First-principles data

RPBE gives the (100) face of stishovite (SiO₂) (t_film = 8.5 Å) (remark: doubtful: it includes the strain energy of another functional's geometry) a surface energy per unit area of 0.70 J/m2. In experiments on SiO2 (amorphous), the mean surface energy is 0.259 J/m² (296 K, heat of solution). DFT-PBEsol gives a (11-20)-oriented Sn₂SeTe surface (R-3m, #166) (t_film = 8.6 Å) a surface energy per unit area of 0.32 J/m2. PET-OMat-S (machine-learned potential) predicts that a (010)-oriented In₂GaAlN₄ surface (Cm, #8) (t_film = 8.4 Å) has a surface energy per unit area of 1.43 J/m2. MACE-MPA-0 (machine-learned potential) predicts that a (100)-oriented SrAuSi₃ surface (I4mm, #107) (t_film = 6.6 Å) has a surface energy per unit area of 0.67 J/m2. DFT-PBEsol predicts that a (001)-oriented rock-salt RbF surface (Fm-3m, #225) (t_film = 8.6 Å) has a surface energy per unit area of 0.24 J/m2. DFT-r2SCAN predicts that a (0001)-oriented Ag₂In₃ surface (P-3m1, #164) (t_film = 11.7 Å) has a surface energy per unit area of 0.50 J/m2. DFT-PBEsol gives a (10-11)-oriented SrAl₂Si₂ surface (P-3m1, #164) (t_film = 9.7 Å) a surface energy per unit area of 0.65 J/m2. PET-MAD-S 1.6 (machine-learned potential) predicts that the (11-20) surface of LuF3 (P-3m1) (5.8 Å film) has a surface energy per unit area of 0.62 J/m2. SCAN gives the (110) surface of AlN (F-43m) (7.8 Å film) (remark: doubtful: it includes the strain energy of another functional's geometry) a surface energy per unit area of 2.50 J/m2. EAM (force field) predicts that the (010) surface of WMo (Cmmm) (4.4 Å film) has a surface energy per unit area of 2.37 J/m2. DFT-PBEsol predicts that the (11-20) surface of ZrRuN2 (R-3m) (9.9 Å film) (remark: doubtful: it includes the strain energy of another functional's geometry) has a surface energy per unit area of 3.13 J/m2. Buckingham (force field) gives a (001)-oriented TiO₂ surface (Pnma, #62) (t_film = 18.1 Å) a surface energy per unit area of 0.74 J/m2. In the lab, TiO2 (rutile, P42/mnm) shows a mean surface energy of 2.2 J/m² (anhydrous surface). DFT-r2SCAN predicts that a (010)-oriented GaAl₂P₃ surface (Imm2, #44) (t_film = 11.7 Å) (remark: doubtful: it includes the strain energy of another functional's geometry) has a surface energy per unit area of 1.08 J/m2. DFT-PBEsol gives a (111)-oriented L12 Ni₃Fe surface (t_film = 6.0 Å) a surface energy per unit area of 2.40 J/m2. RPBE predicts that a (110)-oriented B2 PdAl surface (t_film = 10.9 Å) has a surface energy per unit area of 1.04 J/m2. MACE-MPA-0 (machine-learned potential) predicts that the (100) surface of Ru2PSb (Pmn21) (4.7 Å film) has a surface energy per unit area of 1.25 J/m2.